Computed values

WS2 (2H polytype, P63/mmc) containing 3.7×10²⁰ N atoms per cm³ on 1% of its S lattice sites (bulk layered material, dopants in the neutral charge state, periodically repeated, pristine-host r2SCAN+rVV10 cell parameters, 3m point symmetry at the dopant site) was studied in r2SCAN+rVV10 (remark: not checked against measurements), where its mean nearest-neighbor distance of N equals 2.021 Å, its displacement of N from the lattice site equals 0.57 Å and its mean nearest-neighbor distance of the replaced atom in the undoped host equals 2.409 Å.